First-principles data

Calculations on an extra H₂O molecule, whole or dissociated into two OH groups, in amorphous In-Ga oxide (In:Ga = 1:5) (mean over sites beside voids) with HISS (remark: a learned potential made the glass; not checked against measurements, and a related check on crystals missed) yield an E(2 OH) − E(intact molecule) of -0.38 eV.